Calculations on an O atom (neighbours Ga at 1.90 Å (which has 4 O), Zn at 2.02 Å (4 O), In at 2.13 Å (5 O), In at 2.32 Å (5 O); 1.67 Å from the defect) at an O vacancy (charge +2; the missing O was bonded to 2 In, 1 Ga and 1 Zn; nearest metals Ga at 1.6 Å, Zn at 2.1 Å, In at 2.6 Å, In at 2.8 Å and Zn at 3.4 Å) in amorphous multicomponent oxide with In, Ga and Zn cations in a mole ratio of 2:1:2 with r²SCAN with a full core hole (remark: such values missed their lab check; a learned potential made the glass) yield a shift of the onset of the O K-edge absorption (relative to the same atom without the defect) of 0.14 eV and a shift of the centroid of the O K-edge absorption (relative to the same atom without the defect) of -0.07 eV.